Computed values

PdNb(1 1 0) [P4/mmm, no. 123], 9.8 Å film by DFT (PBEsol) -> density of states within about 0.2 eV of the Fermi level 0.977 states/eV per atom